Relaxed structures from a DFT study of S on Si's site at the 90° Shockley partial in Si (Fd-3m)

They can include metastable forms and reference structures, such as a clean host or a free molecule. Learned potentials proposed many of the starting structures, and made any amorphous part.

The defect in the dipole's cell (SSi575), relaxed in r2SCAN:
576
Lattice="18.8602 -18.9094 0.0129 21.0645 18.9094 -0.0214 0 0 15.3992" pbc="T T T"
Si 19.639 -16.154 0.017
Si 21.825 -15.346 0.023
Si 15.069 -12.999 0.014
Si 21.731 -12.983 0.019
Si 17.29 -12.205 0.016
Si 23.917 -12.158 0.017
Si 10.548 -9.865 0.016
Si 17.257 -9.839 0.009
Si 23.888 -9.817 0.012
Si 19.472 -9.042 0.021
Si 19.518 -6.687 0.006
Si 26.128 -6.695 0
Si 8.26 -5.883 0.01
Si 15.069 -5.896 0.004
Si 21.748 -5.899 0.008
Si 28.341 -5.93 0.023
Si 28.384 -3.584 0.031
Si 15.169 -3.53 0.004
Si 21.854 -3.54 0.009
Si 3.68 -2.759 0.019
Si 17.443 -2.757 0.004
Si 24.088 -2.751 0.001
Si 17.743 -0.406 0.014
Si 1.082 0.394 0.029
Si 19.982 0.397 -0.004
Si 20.263 2.747 0.007
Si 34.016 2.705 0.014
Si 7.339 2.792 0.001
Si 13.745 2.894 0.017
Si 29.334 3.433 0.047
Si 22.513 3.544 0.006
Si 36.225 3.546 0.005
Si 15.955 3.604 0.007
Si 29.363 5.83 0.022
Si 16.016 5.939 0.009
Si 22.619 5.902 0.004
Si 31.61 6.644 0
Si 18.227 6.709 0.003
Si 24.864 6.678 0.007
Si 24.894 9.045 0.004
Si 11.642 9.063 -0.01
Si 18.248 9.055 0.005
Si 13.848 9.825 0.025
Si 20.456 9.848 -0.001
Si 27.129 9.828 0.015
Si 20.422 12.203 -0.003
Si 27.104 12.204 0.002
Si 16.02 12.94 -0.011
Si 22.631 12.993 -0.005
Si 22.536 15.352 -0.007
Si 18.104 16.132 -0.011
Si 3.348 -0.4 0.08
Si 7.629 0.428 0.071
Si 13.826 12.158 0.058
Si 30.598 -2.853 0.157
Si 13.35 0.612 0.263
Si 31.136 -0.609 0.661
Si 11.136 0.616 1.254
Si 33.339 -0.608 1.661
Si 11.72 -3.424 1.805
Si 10.579 2.868 1.759
Si 16.32 -16.152 1.943
Si 18.523 -15.356 1.943
Si 18.417 -13.002 1.937
Si 25.024 -12.96 1.923
Si 13.9 -12.254 1.938
Si 13.895 -9.863 1.933
Si 20.64 -9.87 1.877
Si 27.188 -9.818 1.905
Si 16.134 -9.059 1.93
Si 29.405 -9.094 1.925
Si 9.433 -9.04 1.944
Si 22.811 -9.029 1.949
Si 29.4 -6.775 1.933
Si 16.166 -6.687 1.938
Si 22.843 -6.683 1.931
Si 9.436 -6.636 1.931
Si 18.408 -5.908 1.925
Si 25.056 -5.902 1.925
Si 11.688 -5.822 1.869
Si 25.143 -3.551 1.929
Si 4.834 -3.536 1.949
Si 18.519 -3.546 1.945
Si 33.748 -2.898 1.928
Si 20.771 -2.754 1.932
Si 14.057 -2.702 1.908
Si 21.05 -0.402 1.914
Si 27.614 -0.425 1.886
Si 23.321 0.392 1.865
Si 37.708 0.398 1.915
Si 23.624 2.74 1.919
Si 4.076 2.758 1.933
Si 16.969 2.754 1.937
Si 32.733 3.386 1.931
Si 19.196 3.545 1.934
Si 25.917 3.492 1.917
Si 6.226 3.607 1.906
Si 12.712 3.73 1.922
Si 32.723 5.802 1.921
Si 19.298 5.9 1.929
Si 25.99 5.868 1.922
Si 12.734 6.037 1.931
Si 14.95 6.738 1.935
Si 21.523 6.696 1.928
Si 8.341 6.769 1.863
Si 28.269 9.029 1.938
Si 14.953 9.066 1.946
Si 21.556 9.056 1.927
Si 17.152 9.847 1.929
Si 23.781 9.845 1.926
Si 17.116 12.19 1.927
Si 23.756 12.21 1.924
Si 19.309 12.987 1.923
Si 25.979 13.007 1.927
Si 19.21 15.337 1.915
Si 21.396 16.14 1.916
Si 21.081 18.499 1.926
Si 20.618 -12.208 1.955
Si 31.593 -6.011 2.021
Si 27.358 -2.781 1.958
Si 7.058 -2.706 1.956
Si 14.532 -0.374 2.01
Si 4.478 0.411 2
Si 16.75 0.399 1.962
Si 30.385 2.648 2.032
Si 28.252 6.63 1.961
Si 31.574 -3.686 2.09
Si 6.792 -0.34 2.107
Si 29.811 0.342 2.323
Si 11.235 -0.341 3.462
Si 34.25 0.333 3.678
Si 9.468 3.684 3.695
Si 26.096 -9.066 3.839
Si 12.78 -9.028 3.847
Si 26.095 -6.738 3.85
Si 12.793 -6.63 3.825
Si 24.083 -2.744 3.848
Si 10.66 -2.648 3.753
Si 24.305 -0.396 3.824
Si 36.564 -0.42 3.785
Si 1.103 0.4 3.846
Si 26.518 0.38 3.776
Si 33.981 2.698 3.829
Si 13.686 2.782 3.828
Si 22.527 3.54 3.845
Si 36.205 3.521 3.837
Si 22.631 5.904 3.848
Si 9.45 6.008 3.764
Si 24.877 6.683 3.844
Si 24.911 9.059 3.846
Si 20.413 12.193 3.848
Si 27.147 12.252 3.847
Si 22.62 12.983 3.846
Si 22.519 15.34 3.841
Si 18.107 16.143 3.839
Si 19.646 -16.151 3.87
Si 21.833 -15.352 3.871
Si 15.057 -13.02 3.859
Si 21.737 -13.003 3.863
Si 17.285 -12.247 3.862
Si 23.927 -12.195 3.858
Si 10.551 -9.869 3.863
Si 17.141 -9.919 3.86
Si 23.9 -9.852 3.855
S 19.49 -9.071 3.857
Si 19.549 -6.562 3.852
Si 28.31 -6.037 3.854
Si 15.055 -5.871 3.864
Si 21.773 -5.89 3.855
Si 8.323 -5.803 3.864
Si 28.331 -3.729 3.864
Si 34.816 -3.613 3.88
Si 15.127 -3.493 3.87
Si 21.859 -3.538 3.851
Si 8.311 -3.388 3.854
Si 3.655 -2.769 3.865
Si 17.419 -2.747 3.866
Si 3.335 -0.408 3.871
Si 17.727 -0.396 3.922
Si 13.432 0.425 3.901
Si 19.999 0.394 3.872
Si 20.276 2.747 3.855
Si 26.993 2.704 3.877
Si 7.294 2.892 3.857
Si 15.903 3.553 3.857
Si 29.36 5.824 3.916
Si 15.993 5.905 3.859
Si 31.611 6.637 3.855
Si 18.209 6.687 3.853
Si 11.642 6.773 3.852
Si 18.237 9.037 3.85
Si 11.637 9.093 3.859
Si 13.856 9.816 3.878
Si 20.445 9.837 3.852
Si 27.151 9.86 3.855
Si 13.84 12.138 3.91
Si 16.019 12.954 3.862
Si 30.465 -2.869 4.025
Si 29.327 3.427 3.98
Si 7.703 0.602 4.123
Si 29.91 -0.617 4.53
Si 9.907 0.607 5.124
Si 27.697 -0.61 5.522
Si 10.445 2.852 5.628
Si 11.71 -3.434 5.739
Si 33.414 -0.432 5.715
Si 37.696 0.391 5.705
Si 8.356 6.749 5.714
Si 21.102 18.506 5.744
Si 16.296 -16.161 5.787
Si 18.506 -15.368 5.795
Si 18.407 -13.012 5.793
Si 25.023 -12.945 5.796
Si 13.942 -12.208 5.784
Si 20.611 -12.222 5.775
Si 20.632 -9.887 5.844
Si 13.917 -9.833 5.766
Si 27.195 -9.828 5.761
Si 29.4 -9.064 5.795
Si 9.432 -9.047 5.79
Si 16.151 -9.046 5.791
Si 22.801 -9.046 5.764
Si 16.18 -6.683 5.78
Si 22.825 -6.704 5.783
Si 29.397 -6.742 5.802
Si 9.435 -6.646 5.786
Si 31.602 -6.001 5.844
Si 18.42 -5.911 5.79
Si 25.034 -5.936 5.776
Si 11.682 -5.831 5.763
Si 4.818 -3.553 5.781
Si 18.534 -3.554 5.772
Si 25.092 -3.601 5.776
Si 27.301 -2.892 5.768
Si 20.783 -2.755 5.777
Si 33.704 -2.795 5.784
Si 7.027 -2.709 5.771
Si 14.018 -2.696 5.818
Si 21.068 -0.405 5.789
Si 4.318 0.405 5.823
Si 16.592 0.405 5.845
Si 23.305 0.404 5.77
Si 16.957 2.748 5.784
Si 4.08 2.769 5.785
Si 23.604 2.753 5.78
Si 19.192 3.538 5.776
Si 25.877 3.529 5.78
Si 32.858 3.507 5.787
Si 6.235 3.629 5.801
Si 12.658 3.584 5.754
Si 12.702 5.929 5.763
Si 19.296 5.897 5.777
Si 25.975 5.894 5.779
Si 32.785 5.881 5.776
Si 14.915 6.695 5.785
Si 21.524 6.687 5.773
Si 28.23 6.665 5.81
Si 14.936 9.034 5.8
Si 21.555 9.048 5.773
Si 28.26 9.05 5.787
Si 17.144 9.815 5.777
Si 23.781 9.833 5.772
Si 17.12 12.157 5.773
Si 23.751 12.198 5.768
Si 19.305 12.986 5.772
Si 25.972 12.992 5.77
Si 19.215 15.343 5.766
Si 21.403 16.143 5.767
Si 31.578 -3.678 5.898
Si 6.527 -0.375 5.883
Si 14.268 -0.335 5.946
Si 30.635 2.679 5.889
Si 31.23 0.371 6.176
Si 9.814 -0.373 7.309
Si 26.778 0.333 7.538
Si 10.408 -2.681 7.597
Si 24.455 -0.409 7.638
Si 34.517 0.37 7.602
Si 9.464 3.676 7.587
Si 9.44 5.999 7.641
Si 19.64 -16.154 7.72
Si 21.826 -15.348 7.719
Si 15.069 -12.999 7.716
Si 21.733 -12.985 7.711
Si 17.29 -12.206 7.718
Si 23.917 -12.158 7.707
Si 10.549 -9.865 7.718
Si 17.257 -9.839 7.716
Si 23.889 -9.817 7.704
Si 12.784 -9.052 7.696
Si 19.473 -9.044 7.702
Si 26.103 -9.035 7.683
Si 12.814 -6.667 7.674
Si 19.518 -6.689 7.715
Si 26.128 -6.696 7.701
Si 8.26 -5.883 7.71
Si 15.069 -5.897 7.707
Si 21.747 -5.899 7.708
Si 28.34 -5.93 7.723
Si 28.384 -3.584 7.73
Si 34.807 -3.635 7.685
Si 8.185 -3.51 7.699
Si 15.169 -3.531 7.703
Si 21.854 -3.541 7.707
Si 3.68 -2.759 7.721
Si 17.444 -2.759 7.701
Si 24.088 -2.751 7.699
Si 17.745 -0.407 7.712
Si 36.725 -0.413 7.664
Si 1.083 0.393 7.73
Si 19.982 0.397 7.693
Si 20.264 2.747 7.705
Si 27.026 2.694 7.667
Si 34.016 2.705 7.715
Si 7.339 2.791 7.702
Si 13.745 2.894 7.716
Si 29.333 3.432 7.746
Si 22.513 3.544 7.705
Si 36.225 3.546 7.705
Si 15.955 3.604 7.706
Si 29.363 5.829 7.721
Si 16.016 5.939 7.709
Si 22.62 5.902 7.704
Si 31.609 6.644 7.699
Si 11.645 6.74 7.683
Si 18.227 6.709 7.703
Si 24.864 6.678 7.706
Si 24.894 9.045 7.703
Si 11.642 9.063 7.692
Si 18.248 9.055 7.705
Si 13.848 9.825 7.726
Si 20.456 9.848 7.698
Si 27.129 9.828 7.714
Si 20.422 12.203 7.696
Si 27.104 12.204 7.701
Si 16.02 12.94 7.689
Si 22.631 12.993 7.695
Si 22.536 15.352 7.693
Si 18.104 16.132 7.689
Si 3.348 -0.4 7.782
Si 7.629 0.428 7.772
Si 13.826 12.158 7.758
Si 30.598 -2.854 7.858
Si 13.35 0.612 7.962
Si 31.136 -0.61 8.361
Si 11.136 0.617 8.954
Si 33.34 -0.606 9.362
Si 11.72 -3.424 9.505
Si 10.578 2.868 9.46
Si 16.323 -16.149 9.643
Si 18.523 -15.347 9.644
Si 18.42 -12.991 9.64
Si 25.019 -12.956 9.62
Si 13.895 -12.255 9.638
Si 20.624 -12.197 9.634
Si 13.89 -9.863 9.63
Si 20.596 -9.842 9.622
Si 27.182 -9.818 9.606
Si 16.129 -9.061 9.641
Si 29.401 -9.095 9.626
Si 9.43 -9.041 9.643
Si 22.801 -9.037 9.63
Si 29.4 -6.775 9.633
Si 16.166 -6.686 9.64
Si 22.834 -6.688 9.632
Si 9.435 -6.637 9.63
Si 18.411 -5.906 9.639
Si 25.049 -5.906 9.625
Si 11.688 -5.823 9.568
Si 25.14 -3.555 9.627
Si 4.834 -3.536 9.649
Si 18.52 -3.542 9.639
Si 33.748 -2.897 9.629
Si 20.77 -2.751 9.629
Si 14.058 -2.702 9.607
Si 21.049 -0.399 9.612
Si 27.612 -0.427 9.584
Si 23.321 0.391 9.562
Si 37.709 0.4 9.615
Si 23.623 2.74 9.618
Si 4.073 2.761 9.634
Si 16.968 2.754 9.636
Si 32.732 3.385 9.631
Si 19.195 3.544 9.632
Si 25.916 3.491 9.615
Si 6.224 3.61 9.604
Si 12.712 3.73 9.621
Si 32.72 5.801 9.621
Si 19.298 5.9 9.629
Si 25.99 5.868 9.621
Si 12.734 6.037 9.631
Si 14.949 6.738 9.635
Si 21.523 6.696 9.628
Si 8.338 6.769 9.561
Si 28.267 9.029 9.638
Si 14.953 9.066 9.646
Si 21.555 9.056 9.626
Si 17.153 9.846 9.629
Si 23.781 9.845 9.626
Si 17.117 12.189 9.627
Si 23.756 12.21 9.624
Si 19.309 12.987 9.623
Si 25.979 13.007 9.627
Si 19.211 15.337 9.615
Si 21.396 16.141 9.616
Si 21.081 18.5 9.627
Si 31.593 -6.011 9.721
Si 27.357 -2.784 9.657
Si 7.057 -2.707 9.657
Si 14.531 -0.373 9.709
Si 4.478 0.414 9.701
Si 16.75 0.4 9.659
Si 30.384 2.646 9.731
Si 28.252 6.63 9.66
Si 31.574 -3.687 9.79
Si 6.792 -0.339 9.807
Si 29.809 0.339 10.022
Si 11.234 -0.341 11.162
Si 34.251 0.335 11.378
Si 9.466 3.685 11.394
Si 26.084 -9.067 11.539
Si 12.775 -9.031 11.547
Si 26.091 -6.74 11.55
Si 12.792 -6.631 11.524
Si 24.075 -2.757 11.547
Si 10.659 -2.648 11.453
Si 24.296 -0.403 11.523
Si 36.564 -0.419 11.484
Si 1.103 0.403 11.546
Si 26.513 0.371 11.476
Si 33.985 2.702 11.528
Si 13.686 2.782 11.527
Si 22.526 3.539 11.544
Si 36.209 3.531 11.536
Si 22.63 5.903 11.547
Si 9.445 6.01 11.464
Si 24.877 6.683 11.544
Si 24.91 9.059 11.545
Si 20.413 12.193 11.548
Si 27.147 12.251 11.546
Si 22.62 12.984 11.546
Si 22.519 15.34 11.54
Si 18.108 16.144 11.538
Si 19.646 -16.147 11.569
Si 21.83 -15.34 11.57
Si 15.062 -13.012 11.558
Si 21.73 -12.989 11.563
Si 17.284 -12.214 11.561
Si 23.922 -12.191 11.557
Si 10.547 -9.871 11.563
Si 17.26 -9.85 11.559
Si 23.884 -9.848 11.555
Si 19.483 -9.059 11.557
Si 19.521 -6.7 11.555
Si 28.307 -6.039 11.554
Si 15.053 -5.869 11.563
Si 21.743 -5.902 11.555
Si 8.322 -5.804 11.564
Si 28.329 -3.731 11.563
Si 34.816 -3.612 11.58
Si 15.128 -3.492 11.569
Si 21.848 -3.548 11.551
Si 8.31 -3.389 11.554
Si 3.655 -2.767 11.564
Si 17.422 -2.743 11.566
Si 3.335 -0.406 11.571
Si 17.725 -0.394 11.621
Si 13.432 0.425 11.601
Si 19.998 0.395 11.571
Si 20.274 2.747 11.554
Si 26.986 2.699 11.576
Si 7.292 2.895 11.556
Si 15.903 3.553 11.557
Si 29.357 5.821 11.616
Si 15.993 5.905 11.559
Si 31.608 6.634 11.554
Si 18.209 6.687 11.552
Si 11.639 6.774 11.552
Si 18.238 9.037 11.55
Si 11.636 9.094 11.559
Si 13.855 9.816 11.578
Si 20.446 9.837 11.551
Si 27.149 9.859 11.555
Si 13.841 12.138 11.61
Si 16.019 12.955 11.562
Si 30.464 -2.87 11.725
Si 29.324 3.422 11.679
Si 7.702 0.604 11.823
Si 29.908 -0.619 12.23
Si 9.907 0.609 12.822
Si 27.694 -0.613 13.223
Si 10.445 2.853 13.327
Si 11.71 -3.434 13.438
Si 33.414 -0.432 13.413
Si 37.695 0.393 13.404
Si 8.352 6.75 13.415
Si 21.101 18.508 13.442
Si 16.298 -16.158 13.486
Si 18.505 -15.359 13.492
Si 18.409 -13 13.489
Si 25.018 -12.941 13.498
Si 13.939 -12.207 13.483
Si 20.616 -12.206 13.492
Si 20.585 -9.853 13.496
Si 13.912 -9.831 13.47
Si 27.189 -9.826 13.46
Si 22.79 -9.055 13.483
Si 29.396 -9.064 13.494
Si 9.429 -9.048 13.489
Si 16.147 -9.047 13.478
Si 16.179 -6.681 13.478
Si 22.816 -6.71 13.481
Si 29.396 -6.742 13.502
Si 9.435 -6.646 13.485
Si 31.601 -6.002 13.543
Si 18.423 -5.904 13.476
Si 25.027 -5.94 13.476
Si 11.681 -5.831 13.463
Si 4.818 -3.553 13.48
Si 25.089 -3.605 13.478
Si 18.533 -3.546 13.478
Si 27.299 -2.895 13.468
Si 20.783 -2.751 13.479
Si 33.703 -2.794 13.483
Si 7.027 -2.708 13.47
Si 14.019 -2.696 13.517
Si 21.067 -0.401 13.49
Si 4.317 0.409 13.522
Si 16.592 0.406 13.545
Si 23.305 0.404 13.472
Si 16.956 2.749 13.484
Si 4.076 2.775 13.484
Si 23.602 2.753 13.48
Si 19.192 3.538 13.477
Si 25.876 3.528 13.481
Si 32.858 3.507 13.486
Si 6.233 3.632 13.501
Si 12.658 3.584 13.454
Si 12.702 5.929 13.461
Si 19.296 5.897 13.476
Si 25.974 5.894 13.479
Si 32.783 5.88 13.475
Si 14.915 6.695 13.484
Si 21.524 6.687 13.473
Si 28.229 6.664 13.51
Si 14.936 9.034 13.499
Si 21.555 9.048 13.473
Si 28.258 9.049 13.487
Si 17.144 9.815 13.476
Si 23.781 9.833 13.472
Si 17.12 12.156 13.472
Si 23.751 12.198 13.468
Si 19.305 12.986 13.471
Si 25.972 12.992 13.47
Si 19.215 15.343 13.466
Si 21.403 16.145 13.466
Si 31.578 -3.679 13.597
Si 6.526 -0.373 13.583
Si 14.268 -0.335 13.646
Si 30.635 2.678 13.588
Si 31.23 0.37 13.875
Si 9.814 -0.372 15.008
Si 26.778 0.333 15.239
Si 10.408 -2.68 15.295
Si 24.455 -0.409 15.34
Si 34.517 0.37 15.301
Si 9.464 3.676 15.287
Si 9.44 5.999 15.34
Si 12.784 -9.051 15.396
Si 26.102 -9.035 15.387
Si 12.814 -6.666 15.374
Si 34.807 -3.635 15.383
Si 8.185 -3.51 15.397
Si 36.725 -0.413 15.362
Si 27.026 2.694 15.367
Si 11.645 6.74 15.382
